2H-phase MoTe₂ (P63/mmc) with 2.08% Sb-for-Te substitution (dopant concentration 5.4×10²⁰ cm⁻³), ordered uncharged dopants in a bulk layered crystal, r2SCAN+rVV10-optimized lattice of the undoped material, spin-orbit effects ignored / r²SCAN on r²SCAN+rVV10 geometries (remark: not checked against measurements) / rigid-band EV − EF of the undoped host at the same hole density 0.139 eV / density of states at the Fermi energy for a rigid-band model of the pristine host with equal hole density 8.1e+21 per eV per cm³
2H-MoS2 (P63/mmc) with Sb on 2.08% of the S sites (7.7×10²⁰ cm⁻³), bulk layered crystal, periodic array of neutral dopants, at the undoped r2SCAN+rVV10 lattice, no spin-orbit coupling / LAK on r²SCAN+rVV10 geometries (remark: not checked against measurements) / hole Fermi energy (Ev − EF) with the acceptors replaced by host atoms and their holes compensated by jellium 0.385 eV
Si₃Ge (space group P-4m2) in which Ga replaces 0.521% of the Si atoms (1.9×10²⁰ cm⁻³), chemically ordered alloy, neutral supercell dopants, site coordinated by 2 Si + 2 Ge, host r2SCAN lattice constants, mm2 site symmetry, SOC neglected / TASK on r²SCAN geometries (remark: not checked against measurements; another form is close in energy, and other methods may prefer it) / depth of the Fermi level below the VBM 0.124 eV / εc − εF 0.846 eV
InSb (F-43m) with Mg replacing 3.12% of the In atoms (4.5×10²⁰ cm⁻³), ordered doping with neutral centers, lattice parameters constrained to undoped r2SCAN+rVV10 values, excluding spin-orbit coupling / LAK on r²SCAN geometries (remark: not checked against measurements) / hole Fermi energy (Ev − EF) with the acceptors replaced by host atoms and their holes compensated by jellium 0.198 eV
Ge (Fd-3m) substitutionally doped with 1.4×10²¹ cm⁻³ Be (3.12 at.%), periodically doped with neutral impurities, r2SCAN cell parameters from before doping, excluding SOC, CB edge read at the L point / LAK on r²SCAN geometries (remark: not checked against measurements) / hole Fermi energy (Ev − EF) with the acceptors replaced by host atoms and their holes compensated by jellium 0.712 eV
BAs (F-43m) with Mg on 1.56% of the B sites (5.7×10²⁰ cm⁻³), periodic array of neutral dopants, at the undoped r2SCAN lattice, no spin-orbit coupling / r²SCAN (remark: not checked against measurements) / depth of the Fermi level below the VBM 0.202 eV / εc − εF 1.424 eV
SiGe (space group F-43m) doped with Be to 1.5×10²¹ cm⁻³ (6.25% substitution of Si), ordered alloy, periodic dopants in charge state q = 0, undoped lattice parameters from r2SCAN, w/o SOC / HSE06 on r²SCAN geometries (remark: not checked against measurements) / hole Fermi energy (Ev − EF) with the acceptors replaced by host atoms and their holes compensated by jellium 0.686 eV
AlAs (space group F-43m) doped with C to 1.4×10²¹ cm⁻³ (6.25% substitution of As), periodic charge-neutral doping, pristine r2SCAN lattice constants, SOC not included / r²SCAN (remark: not checked against measurements) / depth of the Fermi level below the VBM 0.201 eV / εc − εF 1.912 eV
GaP (F-43m) with Be replacing 3.12% of the Ga atoms (7.7×10²⁰ cm⁻³), periodic charge-neutral doping, pristine r2SCAN lattice constants, SOC not included / LAK on r²SCAN geometries (remark: not checked against measurements) / hole Fermi energy (Ev − EF) with the acceptors replaced by host atoms and their holes compensated by jellium 0.207 eV
AlP (F-43m) with C on 3.12% of the P sites (7.6×10²⁰ cm⁻³), periodic array of neutral dopants, at the undoped r2SCAN lattice, no spin-orbit coupling / TASK on r²SCAN geometries (remark: not checked against measurements) / hole Fermi energy (Ev − EF) with the acceptors replaced by host atoms and their holes compensated by jellium 0.132 eV
BAs (space group F-43m) doped with Si to 1.1×10²¹ cm⁻³ (3.12% substitution of As), periodic charge-neutral doping, pristine r2SCAN lattice constants, SOC not included / r²SCAN (remark: not checked against measurements) / hole Fermi energy (Ev − EF) with the acceptors replaced by host atoms and their holes compensated by jellium 0.390 eV
AlAs (F-43m) with Ge on 6.25% of the As sites (1.4×10²¹ cm⁻³), periodic array of neutral dopants, at the undoped r2SCAN lattice, no spin-orbit coupling / HSE06 on r²SCAN geometries (remark: not checked against measurements) / depth of the Fermi level below the VBM 0.186 eV / εc − εF 2.040 eV
BP (F-43m) with Mg on 6.25% of the B sites (2.7×10²¹ cm⁻³), periodic array of neutral dopants, at the undoped r2SCAN lattice, no spin-orbit coupling / r²SCAN (remark: not checked against measurements) / hole Fermi energy (Ev − EF) with the acceptors replaced by host atoms and their holes compensated by jellium 0.550 eV
BP (space group F-43m) doped with Be to 2.7×10²¹ cm⁻³ (6.25% substitution of B), periodic charge-neutral doping, pristine r2SCAN lattice constants, SOC not included / HSE06 on r²SCAN geometries (remark: not checked against measurements) / rigid-band EV − EF of the undoped host at the same hole density 0.554 eV / density of states at the Fermi energy for a rigid-band model of the pristine host with equal hole density 7.7e+21 per eV per cm³
CdTe (F-43m) with Na on 3.12% of the Cd sites (4.5×10²⁰ cm⁻³), periodic array of neutral dopants, at the undoped r2SCAN+rVV10 lattice, no spin-orbit coupling / HSE06 on r²SCAN geometries (remark: not checked against measurements) / rigid-band EV − EF of the undoped host at the same hole density 0.131 eV / density of states at the Fermi energy for a rigid-band model of the pristine host with equal hole density 5.2e+21 per eV per cm³
ZnSe (F-43m) with N on 6.25% of the Se sites (1.4×10²¹ cm⁻³), periodic array of neutral dopants, at the undoped r2SCAN lattice, no spin-orbit coupling / r²SCAN (remark: not checked against measurements) / depth of the Fermi level below the VBM 0.205 eV / εc − εF 1.807 eV
2H-phase MoSe₂ (P63/mmc) with 1% Sb-for-Se substitution (dopant concentration 3.2×10²⁰ cm⁻³), ordered uncharged dopants in a bulk layered crystal, r2SCAN+rVV10-optimized lattice of the undoped material, spin-orbit effects ignored / TASK on r²SCAN+rVV10 geometries (remark: not checked against measurements) / rigid-band EV − EF of the undoped host at the same hole density 0.190 eV / density of states at the Fermi energy for a rigid-band model of the pristine host with equal hole density 2.6e+21 per eV per cm³
GaAs (space group F-43m) doped with Sn to 1.4×10²¹ cm⁻³ (6.25% substitution of As), periodic charge-neutral doping, pristine r2SCAN lattice constants, SOC not included / HSE06 on r²SCAN geometries (remark: not checked against measurements) / hole Fermi energy (Ev − EF) with the acceptors replaced by host atoms and their holes compensated by jellium 0.358 eV
1.4×10²¹ cm⁻³ Mg-doped GaAlAs₂ (P-4m2 host, Al-site dopant fraction 12.5%), ordered alloy, periodic dopants in charge state q = 0, undoped lattice parameters from r2SCAN, w/o SOC / r²SCAN (remark: not checked against measurements) / hole Fermi energy (Ev − EF) with the acceptors replaced by host atoms and their holes compensated by jellium 0.285 eV
AlAs (F-43m) with C replacing 1.56% of the As atoms (3.4×10²⁰ cm⁻³), periodic charge-neutral doping, pristine r2SCAN lattice constants, SOC not included / TASK on r²SCAN geometries (remark: not checked against measurements) / depth of the Fermi level below the VBM 0.085 eV / εc − εF 2.517 eV
InSb (F-43m) with C replacing 6.25% of the Sb atoms (9.0×10²⁰ cm⁻³), ordered doping with neutral centers, lattice parameters constrained to undoped r2SCAN+rVV10 values, excluding spin-orbit coupling / TASK on r²SCAN geometries (remark: not checked against measurements) / hole Fermi energy (Ev − EF) with the acceptors replaced by host atoms and their holes compensated by jellium 0.322 eV
ZnTe (F-43m) with N on 3.12% of the Te sites (5.6×10²⁰ cm⁻³), periodic array of neutral dopants, at the undoped r2SCAN+rVV10 lattice, no spin-orbit coupling / LAK on r²SCAN geometries (remark: not checked against measurements) / depth of the Fermi level below the VBM 0.139 eV / εc − εF 1.765 eV
SiGe (F-43m) with Zn replacing 3.12% of the Si atoms (7.3×10²⁰ cm⁻³), ordered alloy, periodic dopants in charge state q = 0, undoped lattice parameters from r2SCAN, w/o SOC / r²SCAN (remark: not checked against measurements; the band is ill-defined at some k-points; the Fermi level is uncertain) / depth of the Fermi level below the VBM 0.396 eV / εc − εF 0.996 eV
Sb-doped 2H-WSe₂ (P63/mmc, 6.25% of Se sites substituted, 2.0×10²¹ cm⁻³), ordered uncharged dopants in a bulk layered crystal, r2SCAN+rVV10-optimized lattice of the undoped material, spin-orbit effects ignored / r²SCAN on r²SCAN+rVV10 geometries (remark: not checked against measurements) / rigid-band EV − EF of the undoped host at the same hole density 0.456 eV / density of states at the Fermi energy for a rigid-band model of the pristine host with equal hole density 1.2e+22 per eV per cm³
InAs (F-43m) with Mn replacing 3.12% of the In atoms (5.6×10²⁰ cm⁻³), ordered doping with neutral centers, lattice parameters constrained to undoped r2SCAN+rVV10 values, excluding spin-orbit coupling / r²SCAN (remark: not checked against measurements) / rigid-band EV − EF of the undoped host at the same hole density 0.182 eV / density of states at the Fermi energy for a rigid-band model of the pristine host with equal hole density 4.7e+21 per eV per cm³
ZnSe (F-43m) with Li replacing 1.56% of the Zn atoms (3.4×10²⁰ cm⁻³), periodic charge-neutral doping, pristine r2SCAN lattice constants, SOC not included / r²SCAN (remark: not checked against measurements) / hole Fermi energy (Ev − EF) with the acceptors replaced by host atoms and their holes compensated by jellium 0.091 eV
AlSb (F-43m) with Ge replacing 3.12% of the Sb atoms (5.4×10²⁰ cm⁻³), ordered doping with neutral centers, lattice parameters constrained to undoped r2SCAN+rVV10 values, excluding spin-orbit coupling / HSE06 on r²SCAN geometries (remark: not checked against measurements) / hole Fermi energy (Ev − EF) with the acceptors replaced by host atoms and their holes compensated by jellium 0.180 eV
GaP (F-43m) with Si replacing 3.12% of the P atoms (7.7×10²⁰ cm⁻³), periodic charge-neutral doping, pristine r2SCAN lattice constants, SOC not included / r²SCAN (remark: not checked against measurements) / rigid-band EV − EF of the undoped host at the same hole density 0.216 eV / density of states at the Fermi energy for a rigid-band model of the pristine host with equal hole density 5.5e+21 per eV per cm³
CdTe (F-43m) with P replacing 3.12% of the Te atoms (4.5×10²⁰ cm⁻³), ordered doping with neutral centers, lattice parameters constrained to undoped r2SCAN+rVV10 values, excluding spin-orbit coupling / r²SCAN (remark: not checked against measurements) / depth of the Fermi level below the VBM 0.120 eV / εc − εF 1.298 eV
GaP (F-43m) with Mg replacing 1.56% of the Ga atoms (3.9×10²⁰ cm⁻³), periodic charge-neutral doping, pristine r2SCAN lattice constants, SOC not included / TASK on r²SCAN geometries (remark: not checked against measurements) / rigid-band EV − EF of the undoped host at the same hole density 0.145 eV / density of states at the Fermi energy for a rigid-band model of the pristine host with equal hole density 4e+21 per eV per cm³
Si3Ge (P-4m2) with Tl on 4.17% of the Si sites (1.5×10²¹ cm⁻³), ordered alloy, periodic array of neutral dopants, site beside 2 Si and 2 Ge, at the undoped r2SCAN lattice, site symmetry mm2, no spin-orbit coupling / LAK on r²SCAN geometries (remark: not checked against measurements; another form is close in energy, and other methods may prefer it) / hole Fermi energy (Ev − EF) with the acceptors replaced by host atoms and their holes compensated by jellium 0.420 eV
ZnTe (F-43m) with N on 1.56% of the Te sites (2.8×10²⁰ cm⁻³), periodic array of neutral dopants, at the undoped r2SCAN+rVV10 lattice, no spin-orbit coupling / r²SCAN (remark: not checked against measurements) / hole Fermi energy (Ev − EF) with the acceptors replaced by host atoms and their holes compensated by jellium 0.102 eV